DFT results

Q: What does DFT (PBEsol) give for monoclinic InGaAs₂O₈ in C2 (remark: doubtful: the cell and its end members may not have kept one structure)?
A: The excess enthalpy over a mechanical mixture of C2221 GaAsO₄ and C2221 InAsO₄ is 2.009 meV/atom.